Relaxed structures from a DFT study of P at the coincidence interface of Ru(0001) with N-terminated WC-type TaN(0001)

They can include metastable forms and reference structures, such as a clean host or a free molecule. Learned potentials proposed many of the starting structures, and made any amorphous part.

A periodic cell (N52PRu95Ta39), relaxed in r2SCAN with the first 42 atoms held:
187
Lattice="10.8172 0 0 -5.4086 9.368 0 -5.4086 3.1227 22.3276" pbc="T T T"
Ta 5.382 3.135 19.034
Ta -2.513 3.827 19.01
Ta 0.411 4.533 19.034
Ta 3.305 5.283 19.022
Ta -4.585 6.02 19.01
Ta -1.65 6.718 19.01
Ta 1.244 7.453 19.029
Ta -6.669 8.159 19.029
Ta -3.723 8.896 19.034
Ta -0.824 9.621 19.022
Ta -8.732 10.321 19.029
Ta -5.82 11.028 19.022
Ta -2.916 11.767 19.061
N -2.916 5.522 20.111
N -0.888 3.342 20.158
N -5.817 4.856 20.158
N -0.02 6.228 20.165
N -4.975 7.676 20.165
N -2.042 8.367 20.158
N -9.161 12.029 20.165
N 2.049 4.13 20.273
N 2.893 6.957 20.268
N 0.831 9.142 20.268
N -7.063 9.834 20.268
N -4.194 10.517 20.273
N -1.194 11.285 20.273
Ru 2.553 5.537 21.945
Ru -0.228 10.146 21.945
Ru -5.663 10.25 21.945
Ru 3.923 3.107 22.012
Ru 1.165 3.283 22.012
Ru -6.988 7.843 22.005
Ru 1.131 7.888 22.005
Ru -8.298 10.202 22.005
Ru -3.017 10.175 22.012
Ru -4.207 3.129 22.051
Ru -1.509 3.239 22.06
Ru -5.596 5.445 22.06
Ru -2.916 5.522 22.095
Ru -0.198 5.599 22.051
Ru -4.342 7.836 22.051
Ru -1.642 7.881 22.06
Ru -2.907 5.52 1.735
Ru 1.148 7.876 1.747
Ru 3.842 7.851 1.747
Ru -0.212 0.829 1.787
Ru 2.495 0.836 1.802
Ru 5.219 0.834 1.784
Ru 7.924 0.83 1.752
Ru -1.551 3.18 1.751
Ru 1.151 3.185 1.797
Ru 3.858 3.173 1.797
Ru 6.583 3.168 1.757
Ru -0.206 5.544 1.758
Ru 2.499 5.532 1.785
Ru 5.207 5.516 1.752
Ru -4.279 7.845 1.755
Ru -1.557 7.864 1.75
Ru -0.185 2.392 3.9
Ru 2.512 2.395 3.917
Ru 5.22 2.398 3.9
Ru 7.932 2.389 3.881
Ru -1.539 4.736 3.865
Ru 1.16 4.742 3.9
Ru 3.86 4.733 3.895
Ru 6.57 4.732 3.865
Ru -2.9 7.081 3.864
Ru -0.19 7.088 3.875
Ru 2.505 7.08 3.903
Ru 5.202 7.068 3.881
Ru -4.248 9.413 3.898
Ru -1.543 9.427 3.897
Ru 1.172 9.423 3.9
Ru 3.866 9.409 3.899
Ru 5.267 0.848 6.022
Ru -1.525 3.172 6.041
Ru 1.146 3.191 6.037
Ru 3.896 3.172 6.039
Ru 6.59 3.171 6.042
Ru -2.884 5.518 6.018
Ru -0.187 5.524 6.038
Ru 5.229 5.506 6.039
Ru -4.241 7.825 6.021
Ru -1.535 7.845 6.018
Ru 1.175 7.854 6.043
Ru 3.872 7.857 6.045
Ru -5.598 10.206 6.034
Ru -2.888 10.194 6.045
Ru 2.527 5.524 6.059
Ru 2.537 10.192 6.051
Ru 2.52 2.432 8.115
Ru -1.526 4.734 8.145
Ru 6.595 4.729 8.147
Ru -2.879 7.071 8.142
Ru -4.274 9.371 8.126
Ru -1.465 9.415 8.095
Ru -0.159 2.376 8.193
Ru 5.249 2.383 8.186
Ru 7.954 2.38 8.164
Ru 3.872 4.704 8.187
Ru 1.186 4.764 8.172
Ru -0.182 7.095 8.163
Ru 2.533 7.077 8.199
Ru 5.218 7.057 8.153
Ru 1.209 9.401 8.181
Ru 3.917 9.42 8.201
P -2.878 10.171 9.802
Ru 6.664 3.121 10.222
Ru -1.426 3.211 10.223
Ru 1.206 3.31 10.226
Ru 5.235 5.392 10.227
Ru -2.877 5.528 10.196
Ru -0.19 5.607 10.212
Ru -4.336 7.741 10.222
Ru -1.676 8.003 10.237
Ru 3.877 2.921 10.278
Ru 2.568 5.488 10.348
Ru 3.901 7.789 10.281
Ru 1.134 7.864 10.3
Ru -0.046 10.165 10.257
Ru 2.624 10.223 10.29
Ru -5.31 10.303 10.398
N 2.028 4.103 12.024
N 2.877 6.952 11.976
N 0.776 9.117 12.002
N -7.108 9.844 12.011
N 4.142 1.974 12.081
N 7.005 2.677 12.132
N -0.91 3.35 12.143
N 4.982 4.862 12.133
N -0.031 6.194 12.118
N -4.974 7.713 12.119
N -2.106 8.374 12.143
N -4.267 10.573 12.138
N -2.935 5.535 12.166
Ta 2.461 2.401 13.245
Ta 1.226 7.453 13.245
Ta -6.696 8.164 13.247
Ta -0.865 9.628 13.245
Ta 2.043 10.315 13.235
Ta 5.36 3.145 13.271
Ta -2.543 3.842 13.268
Ta 0.394 4.544 13.271
Ta 3.282 5.293 13.255
Ta -4.611 6.033 13.267
Ta -1.664 6.727 13.262
Ta -3.766 8.919 13.285
Ta -5.882 11.037 13.281
N -3.773 2.642 14.748
N 2.053 4.084 14.734
N -0.013 6.246 14.744
N 2.883 6.968 14.715
N -5.023 7.694 14.747
N 0.814 9.133 14.716
N -7.105 9.836 14.729
N -1.275 11.3 14.746
N -0.858 3.352 14.758
N 4.954 4.817 14.752
N -2.933 5.528 14.758
N -2.086 8.42 14.753
N -4.18 10.571 14.767
Ta 5.384 3.127 16.148
Ta -2.516 3.84 16.143
Ta 0.399 4.559 16.148
Ta 3.304 5.286 16.142
Ta -4.598 6.011 16.142
Ta -1.676 6.73 16.14
Ta 1.23 7.448 16.138
Ta -6.679 8.166 16.14
Ta -0.846 9.614 16.14
Ta 2.061 10.328 16.138
Ta 2.478 2.404 16.154
Ta -3.758 8.892 16.152
Ta -5.842 11.045 16.152
N -3.76 2.636 17.541
N -0.843 3.345 17.541
N 4.962 4.812 17.538
N -2.925 5.525 17.522
N -0.007 6.246 17.54
N -5.009 7.69 17.542
N -2.076 8.418 17.538
N 2.062 4.074 17.564
N 2.889 6.966 17.558
N 0.825 9.135 17.556
N -7.084 9.837 17.56
N -4.161 10.567 17.567
N -1.265 11.298 17.563

A periodic cell (N52PRu95Ta39), relaxed in r2SCAN with the first 42 atoms held:
187
Lattice="10.8172 0 0 -5.4086 9.368 0 -5.4086 3.1227 22.3276" pbc="T T T"
Ta 5.382 3.135 19.034
Ta -2.513 3.827 19.01
Ta 0.411 4.533 19.034
Ta 3.305 5.283 19.022
Ta -4.585 6.02 19.01
Ta -1.65 6.718 19.01
Ta 1.244 7.453 19.029
Ta -6.669 8.159 19.029
Ta -3.723 8.896 19.034
Ta -0.824 9.621 19.022
Ta -8.732 10.321 19.029
Ta -5.82 11.028 19.022
Ta -2.916 11.767 19.061
N -2.916 5.522 20.111
N -0.888 3.342 20.158
N -5.817 4.856 20.158
N -0.02 6.228 20.165
N -4.975 7.676 20.165
N -2.042 8.367 20.158
N -9.161 12.029 20.165
N 2.049 4.13 20.273
N 2.893 6.957 20.268
N 0.831 9.142 20.268
N -7.063 9.834 20.268
N -4.194 10.517 20.273
N -1.194 11.285 20.273
Ru 2.553 5.537 21.945
Ru -0.228 10.146 21.945
Ru -5.663 10.25 21.945
Ru 3.923 3.107 22.012
Ru 1.165 3.283 22.012
Ru -6.988 7.843 22.005
Ru 1.131 7.888 22.005
Ru -8.298 10.202 22.005
Ru -3.017 10.175 22.012
Ru -4.207 3.129 22.051
Ru -1.509 3.239 22.06
Ru -5.596 5.445 22.06
Ru -2.916 5.522 22.095
Ru -0.198 5.599 22.051
Ru -4.342 7.836 22.051
Ru -1.642 7.881 22.06
Ru -1.558 3.182 1.748
Ru -2.914 5.522 1.733
Ru 5.2 5.514 1.75
Ru -1.563 7.867 1.747
Ru 1.141 7.879 1.747
Ru 3.835 7.852 1.744
Ru -0.217 0.831 1.789
Ru 2.49 0.836 1.8
Ru 5.212 0.835 1.786
Ru 7.916 0.831 1.752
Ru 1.148 3.186 1.795
Ru 3.854 3.172 1.797
Ru 6.574 3.167 1.757
Ru -0.212 5.548 1.752
Ru 2.495 5.534 1.784
Ru -4.284 7.846 1.752
Ru -0.197 2.401 3.894
Ru 2.505 2.393 3.915
Ru 5.203 2.396 3.913
Ru 7.918 2.391 3.874
Ru -1.555 4.747 3.854
Ru 1.147 4.747 3.894
Ru 3.847 4.727 3.896
Ru 6.556 4.732 3.862
Ru -2.906 7.083 3.863
Ru -0.206 7.095 3.874
Ru 2.488 7.083 3.899
Ru 5.196 7.068 3.872
Ru -4.259 9.418 3.893
Ru -1.556 9.432 3.895
Ru 1.149 9.429 3.901
Ru 3.855 9.411 3.894
Ru -1.574 3.193 5.996
Ru 1.183 3.201 6.016
Ru 6.574 3.167 6.045
Ru -2.906 5.519 6.014
Ru -0.207 5.538 6.03
Ru 2.505 5.531 6.048
Ru 5.21 5.504 6.034
Ru -4.267 7.826 6.008
Ru 3.858 7.838 6.01
Ru -1.552 7.871 6.044
Ru 1.154 7.868 6.041
Ru -5.614 10.198 6.027
Ru 2.501 10.209 6.027
Ru 3.854 3.159 6.07
Ru -2.899 10.209 6.053
Ru -0.192 10.202 6.064
Ru -0.19 2.485 8.065
Ru 6.564 4.722 8.142
Ru -1.559 4.75 8.13
Ru 5.197 7.045 8.138
Ru -2.907 7.08 8.13
Ru -4.25 9.379 8.086
Ru 3.838 9.377 8.124
Ru 2.479 2.37 8.22
Ru 5.22 2.372 8.205
Ru 7.938 2.381 8.171
Ru 3.847 4.71 8.176
Ru 1.154 4.777 8.161
Ru -0.198 7.109 8.157
Ru 2.514 7.093 8.186
Ru 1.184 9.423 8.197
Ru -1.574 9.454 8.202
P -5.684 10.36 9.779
Ru 6.664 3.107 10.229
Ru -1.437 3.226 10.216
Ru 1.207 3.377 10.241
Ru 5.199 5.374 10.226
Ru -2.909 5.53 10.182
Ru -0.218 5.641 10.206
Ru -4.35 7.742 10.197
Ru -1.673 7.945 10.221
Ru 3.871 2.979 10.277
Ru 2.522 5.523 10.264
Ru 3.884 7.755 10.286
Ru 1.139 7.88 10.279
Ru -0.136 10.178 10.315
Ru -3.427 10.232 10.387
Ru 2.724 10.23 10.356
N 4.179 1.93 12.049
N 2.043 4.067 12.046
N 2.905 6.955 11.988
N 0.795 9.118 12.002
N 7.024 2.659 12.13
N -0.873 3.286 12.136
N 4.991 4.847 12.126
N -0.023 6.187 12.116
N -4.975 7.713 12.111
N -2.06 8.388 12.116
N -7.131 9.881 12.12
N -2.927 5.525 12.159
N -4.184 10.584 12.168
Ta 1.24 7.442 13.24
Ta -6.683 8.171 13.248
Ta 2.51 2.407 13.272
Ta 5.378 3.144 13.272
Ta -2.514 3.837 13.255
Ta 0.401 4.532 13.264
Ta 3.295 5.291 13.253
Ta -4.593 6.031 13.262
Ta -1.657 6.72 13.263
Ta -3.733 8.895 13.264
Ta -0.83 9.611 13.255
Ta 2.049 10.315 13.261
Ta -5.836 11.02 13.311
N -3.757 2.644 14.748
N 2.067 4.078 14.741
N 4.968 4.815 14.747
N -0.004 6.239 14.742
N 2.895 6.963 14.717
N -5 7.69 14.746
N -2.072 8.413 14.749
N 0.824 9.122 14.727
N -1.254 11.297 14.746
N -0.841 3.354 14.756
N -2.92 5.525 14.754
N -7.09 9.829 14.754
N -4.152 10.565 14.773
Ta 5.397 3.126 16.148
Ta -2.505 3.839 16.14
Ta 0.409 4.557 16.147
Ta 3.314 5.284 16.141
Ta -4.588 6.007 16.139
Ta -1.667 6.725 16.139
Ta 1.24 7.443 16.138
Ta -6.667 8.162 16.143
Ta -0.835 9.61 16.144
Ta 2.072 10.325 16.148
Ta 2.491 2.4 16.162
Ta -3.745 8.888 16.151
Ta -5.829 11.04 16.157
N -3.753 2.636 17.542
N -0.836 3.343 17.541
N 4.968 4.81 17.538
N -2.919 5.522 17.522
N -0.001 6.243 17.54
N -5.002 7.687 17.542
N -2.07 8.415 17.538
N 2.068 4.074 17.565
N 2.895 6.964 17.558
N 0.831 9.132 17.559
N -7.076 9.834 17.564
N -4.154 10.564 17.57
N -1.256 11.297 17.566

A periodic cell (N52PRu95Ta39), relaxed in r2SCAN with the first 42 atoms held:
187
Lattice="10.8172 0 0 -5.4086 9.368 0 -5.4086 3.1227 22.3276" pbc="T T T"
Ta 5.382 3.135 19.034
Ta -2.513 3.827 19.01
Ta 0.411 4.533 19.034
Ta 3.305 5.283 19.022
Ta -4.585 6.02 19.01
Ta -1.65 6.718 19.01
Ta 1.244 7.453 19.029
Ta -6.669 8.159 19.029
Ta -3.723 8.896 19.034
Ta -0.824 9.621 19.022
Ta -8.732 10.321 19.029
Ta -5.82 11.028 19.022
Ta -2.916 11.767 19.061
N -2.916 5.522 20.111
N -0.888 3.342 20.158
N -5.817 4.856 20.158
N -0.02 6.228 20.165
N -4.975 7.676 20.165
N -2.042 8.367 20.158
N -9.161 12.029 20.165
N 2.049 4.13 20.273
N 2.893 6.957 20.268
N 0.831 9.142 20.268
N -7.063 9.834 20.268
N -4.194 10.517 20.273
N -1.194 11.285 20.273
Ru 2.553 5.537 21.945
Ru -0.228 10.146 21.945
Ru -5.663 10.25 21.945
Ru 3.923 3.107 22.012
Ru 1.165 3.283 22.012
Ru -6.988 7.843 22.005
Ru 1.131 7.888 22.005
Ru -8.298 10.202 22.005
Ru -3.017 10.175 22.012
Ru -4.207 3.129 22.051
Ru -1.509 3.239 22.06
Ru -5.596 5.445 22.06
Ru -2.916 5.522 22.095
Ru -0.198 5.599 22.051
Ru -4.342 7.836 22.051
Ru -1.642 7.881 22.06
Ru -2.921 5.525 1.731
Ru -1.573 7.868 1.748
Ru 1.132 7.88 1.75
Ru 3.83 7.856 1.749
Ru -0.224 0.832 1.789
Ru 2.479 0.841 1.799
Ru 5.2 0.836 1.786
Ru 7.91 0.835 1.753
Ru -1.564 3.186 1.751
Ru 1.14 3.189 1.798
Ru 3.842 3.176 1.798
Ru 6.566 3.173 1.758
Ru 2.485 5.534 1.787
Ru 5.191 5.52 1.751
Ru -0.219 5.55 1.758
Ru -4.293 7.85 1.753
Ru -0.213 2.403 3.897
Ru 2.479 2.406 3.931
Ru 5.182 2.403 3.898
Ru 7.902 2.402 3.878
Ru 1.129 4.746 3.902
Ru 3.825 4.739 3.903
Ru 6.536 4.743 3.86
Ru -1.571 4.754 3.861
Ru -2.932 7.09 3.864
Ru -0.226 7.098 3.88
Ru 2.474 7.087 3.897
Ru 5.181 7.078 3.879
Ru -4.279 9.428 3.899
Ru -1.583 9.436 3.897
Ru 1.13 9.437 3.897
Ru 3.837 9.419 3.898
Ru 7.883 0.842 6.019
Ru -0.231 0.852 6.041
Ru 5.159 0.855 6.039
Ru -1.556 3.206 6.01
Ru 6.515 3.194 6.014
Ru -2.938 5.531 6.019
Ru -0.232 5.547 6.037
Ru 5.179 5.526 6.038
Ru -4.295 7.866 6.034
Ru -1.59 7.872 6.036
Ru 1.126 7.869 6.029
Ru 3.817 7.852 6.025
Ru 1.113 3.194 6.068
Ru 3.833 3.183 6.066
Ru 2.47 5.54 6.062
Ru -2.949 10.207 6.063
Ru 7.892 2.456 8.063
Ru 6.525 4.726 8.146
Ru -1.585 4.77 8.134
Ru -2.952 7.086 8.14
Ru 5.166 7.087 8.15
Ru 1.079 9.427 8.127
Ru 3.85 9.406 8.125
Ru -0.244 2.398 8.196
Ru 2.457 2.403 8.201
Ru 5.181 2.385 8.197
Ru 1.117 4.769 8.192
Ru 3.814 4.753 8.191
Ru -0.22 7.119 8.162
Ru 2.464 7.094 8.201
Ru -4.331 9.443 8.192
Ru -1.602 9.437 8.174
P 2.499 10.283 9.8
Ru 3.838 3.134 10.216
Ru -1.487 3.315 10.248
Ru 1.154 3.266 10.23
Ru 5.186 5.429 10.225
Ru -2.943 5.523 10.187
Ru -0.231 5.651 10.22
Ru -4.376 7.827 10.216
Ru -1.689 7.911 10.212
Ru 6.658 3.024 10.252
Ru 2.491 5.476 10.337
Ru 3.826 7.766 10.293
Ru 1.09 7.977 10.296
Ru -3.086 10.229 10.258
Ru -5.806 10.24 10.402
Ru -0.405 10.213 10.386
N 4.218 1.897 12.031
N 2.072 4.101 12.024
N 2.949 6.943 12.002
N 0.836 9.136 12.018
N -4.138 10.525 12.035
N 7.053 2.605 12.143
N -0.847 3.364 12.13
N 5.019 4.849 12.132
N -0.002 6.178 12.125
N -4.924 7.693 12.124
N -2.031 8.355 12.134
N -6.998 9.854 12.095
N -2.893 5.517 12.161
Ta 2.521 2.398 13.228
Ta 1.264 7.442 13.241
Ta -6.639 8.158 13.25
Ta 5.405 3.131 13.267
Ta -2.507 3.813 13.255
Ta 0.44 4.532 13.276
Ta 3.326 5.279 13.26
Ta -4.56 6.009 13.267
Ta -1.63 6.712 13.27
Ta -3.705 8.893 13.268
Ta -0.801 9.598 13.266
Ta 2.111 10.297 13.262
Ta -5.791 11.033 13.274
N 2.089 4.068 14.736
N 0.018 6.234 14.745
N 2.916 6.957 14.721
N -4.98 7.685 14.748
N 0.846 9.115 14.729
N -7.052 9.832 14.742
N -4.134 10.562 14.737
N -1.24 11.291 14.732
N -3.74 2.634 14.75
N -0.822 3.339 14.752
N 4.989 4.806 14.751
N -2.904 5.514 14.758
N -2.054 8.405 14.754
Ta 2.505 2.396 16.147
Ta 5.41 3.119 16.147
Ta -2.491 3.831 16.14
Ta 0.424 4.55 16.147
Ta 3.329 5.278 16.142
Ta -4.573 6.001 16.142
Ta -1.652 6.719 16.142
Ta 1.256 7.439 16.14
Ta -6.65 8.159 16.143
Ta -3.73 8.884 16.148
Ta -0.821 9.606 16.145
Ta 2.089 10.32 16.142
Ta -5.813 11.037 16.15
N -3.744 2.631 17.541
N -0.826 3.34 17.54
N 4.978 4.805 17.538
N -2.909 5.518 17.523
N 0.009 6.24 17.542
N -4.992 7.686 17.542
N -2.062 8.412 17.539
N 2.077 4.068 17.562
N 2.905 6.96 17.559
N 0.842 9.129 17.56
N -7.066 9.833 17.561
N -4.144 10.563 17.564
N -1.251 11.295 17.563

A periodic cell (N52PRu95Ta39), relaxed in r2SCAN with the first 42 atoms held:
187
Lattice="10.8172 0 0 -5.4086 9.368 0 -5.4086 3.1227 22.3276" pbc="T T T"
Ta 5.382 3.135 19.034
Ta -2.513 3.827 19.01
Ta 0.411 4.533 19.034
Ta 3.305 5.283 19.022
Ta -4.585 6.02 19.01
Ta -1.65 6.718 19.01
Ta 1.244 7.453 19.029
Ta -6.669 8.159 19.029
Ta -3.723 8.896 19.034
Ta -0.824 9.621 19.022
Ta -8.732 10.321 19.029
Ta -5.82 11.028 19.022
Ta -2.916 11.767 19.061
N -2.916 5.522 20.111
N -0.888 3.342 20.158
N -5.817 4.856 20.158
N -0.02 6.228 20.165
N -4.975 7.676 20.165
N -2.042 8.367 20.158
N -9.161 12.029 20.165
N 2.049 4.13 20.273
N 2.893 6.957 20.268
N 0.831 9.142 20.268
N -7.063 9.834 20.268
N -4.194 10.517 20.273
N -1.194 11.285 20.273
Ru 2.553 5.537 21.945
Ru -0.228 10.146 21.945
Ru -5.663 10.25 21.945
Ru 3.923 3.107 22.012
Ru 1.165 3.283 22.012
Ru -6.988 7.843 22.005
Ru 1.131 7.888 22.005
Ru -8.298 10.202 22.005
Ru -3.017 10.175 22.012
Ru -4.207 3.129 22.051
Ru -1.509 3.239 22.06
Ru -5.596 5.445 22.06
Ru -2.916 5.522 22.095
Ru -0.198 5.599 22.051
Ru -4.342 7.836 22.051
Ru -1.642 7.881 22.06
Ru 7.917 0.827 1.749
Ru -2.91 5.518 1.735
Ru -0.215 0.825 1.787
Ru 2.49 0.833 1.8
Ru 5.214 0.829 1.788
Ru -1.556 3.179 1.75
Ru 1.149 3.183 1.801
Ru 3.852 3.171 1.799
Ru 6.575 3.164 1.768
Ru -0.211 5.542 1.762
Ru 2.496 5.529 1.792
Ru 5.2 5.512 1.752
Ru -4.283 7.844 1.757
Ru 3.838 7.849 1.753
Ru -1.562 7.862 1.754
Ru 1.143 7.876 1.755
Ru -0.192 2.385 3.899
Ru 2.502 2.388 3.929
Ru 5.205 2.391 3.906
Ru 7.923 2.383 3.886
Ru -1.55 4.732 3.878
Ru 1.15 4.731 3.907
Ru 3.848 4.723 3.918
Ru 6.558 4.727 3.868
Ru -2.91 7.078 3.868
Ru -0.203 7.085 3.889
Ru 2.494 7.076 3.912
Ru 5.196 7.069 3.883
Ru -4.259 9.414 3.905
Ru -1.556 9.422 3.904
Ru 1.152 9.423 3.924
Ru 3.859 9.405 3.901
Ru -1.542 3.167 6.03
Ru 6.57 3.161 6.048
Ru -2.902 5.511 6.01
Ru -0.2 5.514 6.043
Ru 5.208 5.506 6.036
Ru -4.258 7.84 6.044
Ru -1.548 7.846 6.044
Ru 3.854 7.847 6.046
Ru 2.507 10.182 6.044
Ru 1.157 3.173 6.065
Ru 3.868 3.16 6.069
Ru 2.504 5.512 6.066
Ru 1.153 7.853 6.053
Ru -5.614 10.183 6.062
Ru -2.908 10.181 6.071
Ru -0.193 10.191 6.061
Ru 7.915 2.372 8.136
Ru -1.549 4.733 8.128
Ru 6.564 4.702 8.111
Ru -2.898 7.054 8.139
Ru 5.211 7.06 8.15
Ru -0.173 2.367 8.166
Ru 2.508 2.365 8.188
Ru 5.251 2.381 8.194
Ru 1.165 4.729 8.201
Ru 3.859 4.722 8.187
Ru -0.183 7.062 8.175
Ru 2.509 7.063 8.199
Ru -4.275 9.395 8.194
Ru -1.541 9.402 8.188
Ru 1.151 9.406 8.202
Ru 3.858 9.393 8.192
Ru 3.888 3.076 10.223
Ru -1.424 3.227 10.179
Ru 1.244 3.204 10.232
Ru 5.231 5.386 10.242
Ru -2.917 5.465 10.191
Ru -0.213 5.557 10.248
Ru -4.325 7.781 10.218
Ru -1.639 7.873 10.233
Ru -2.989 10.172 10.231
Ru 2.547 5.448 10.348
Ru 3.885 7.75 10.273
Ru 1.117 7.869 10.294
Ru -5.603 10.246 10.349
Ru 2.532 10.21 10.277
P 7.005 3.059 10.378
Ru -0.257 10.167 10.352
N 4.215 1.964 12.019
N 2.041 4.128 12.02
N 2.896 6.959 11.974
N 0.818 9.166 11.97
N -7.063 9.874 11.987
N -4.187 10.545 12.011
N 6.967 2.794 12.095
N -0.932 3.373 12.134
N 4.993 4.825 12.133
N -0.01 6.225 12.107
N -4.957 7.718 12.109
N -2.06 8.376 12.121
N -2.915 5.507 12.169
Ta 2.488 2.411 13.216
Ta -4.598 6.041 13.247
Ta 1.242 7.474 13.235
Ta -6.683 8.183 13.229
Ta -0.833 9.639 13.247
Ta 2.07 10.347 13.23
Ta -5.838 11.056 13.247
Ta 5.36 3.148 13.316
Ta -2.521 3.849 13.317
Ta 0.401 4.552 13.252
Ta 3.301 5.296 13.254
Ta -1.66 6.728 13.263
Ta -3.736 8.916 13.263
N -3.766 2.64 14.743
N 2.063 4.083 14.727
N -0.001 6.254 14.737
N 2.894 6.98 14.708
N -5.005 7.702 14.736
N -2.077 8.423 14.743
N 0.829 9.143 14.704
N -7.085 9.852 14.706
N -4.163 10.578 14.725
N -1.277 11.295 14.737
N -0.838 3.353 14.754
N 4.959 4.83 14.755
N -2.923 5.539 14.762
Ta 2.484 2.406 16.143
Ta -2.508 3.843 16.148
Ta 0.409 4.563 16.142
Ta 3.31 5.291 16.14
Ta -4.591 6.017 16.139
Ta -1.667 6.734 16.14
Ta 1.24 7.454 16.133
Ta -6.668 8.174 16.131
Ta -3.749 8.897 16.141
Ta -0.84 9.617 16.138
Ta 2.071 10.333 16.133
Ta -5.83 11.049 16.138
Ta 5.389 3.13 16.153
N -3.756 2.637 17.542
N -0.835 3.346 17.537
N 4.966 4.816 17.538
N -2.92 5.53 17.523
N 0 6.249 17.538
N -5.004 7.694 17.537
N -2.073 8.421 17.536
N 2.066 4.076 17.56
N 2.895 6.97 17.555
N 0.832 9.138 17.554
N -7.077 9.841 17.554
N -4.157 10.57 17.56
N -1.263 11.3 17.562
